DFT results

When CaLa2O6Zr (R-3) is calculated with MACE-MPA-0 (machine-learned potential), the Voigt–Reuss–Hill shear modulus is 52.28 GPa, the modulus of elasticity (Hill average) is 130.3 GPa, the C11 is 202.8 GPa, the C12 is 86.73 GPa, the C13 is 31.51 GPa and the C33 is 115.7 GPa.

When AsCdNTh (R-3m) (uniaxial strain ∥ [11-20]: -1.5%) is calculated with r²SCAN+rVV10, the atomic volume is 20.5 Å^3/atom.

We ran r2SCAN on Cu4LiTi (F-43m) (with the lattice vectors of LiZrCu4) and found that its electronic density of states near the Fermi level (within about 0.2 eV) is 0.739 states/eV per atom.

When Ag2CuW (P4/mmm) is calculated with r2SCAN, the atomic volume is 15.3 Å^3/atom.

When Cl6KMgSb (P312) is calculated with PBEsol, the static k value is 8.8.

We ran SevenNet-l3i5 (machine-learned potential) on AlF6KTl2 (Fm-3m) and found that its atomic volume is 17.1 Å^3/atom.

We ran rVV10 on BiSbSeTe2 (P2/m) (-1.5% uniaxial strain along [010]) (remark: without LO-TO splitting) and found that its maximum zone-center phonon frequency (no LO-TO splitting) is 159 cm⁻¹.

We ran HSE06 on CuHfZr (P4/mmm) (with the lattice vectors of HfTiCu) and found that its theoretical VBM–CBM gap is 0.00 eV.